Calculated properties

Formula & System & Functional & Remark & O 1s binding energy (referenced to the vacuum level of the adsorbate-free surface, calibrated to one measured line) [eV] & O 1s chemical shift referenced to the substrate's own O 1s line [eV] & O 1s core-level shift excluding final-state screening, relative to the same line of the substrate [eV] & O 1s XPS shift due to final-state effects, measured from the substrate's own peak [eV] \\
\hline
am-SiO2 with a surface OH concentration of 4.1 per nm² & O atom (in C4H11O3Si; bonded to C and Si) of the adsorbed product of the step O-Si(OEt)3* + H2O → O-Si(OH)(OEt)2* + EtOH (earlier: Si(OEt)4 binds at O-H and loses OEt as EtOH), coverage 0.69 per nm² & r2SCAN ΔSCF on r2SCAN+rVV10 geometries & its lab check passed, but had no case like this; one small patch, and a learned potential made the glass; the surface is metastable, as it has a lower form; the product may have lower forms & 537.80 & -0.41 & -0.65 & 0.24 \\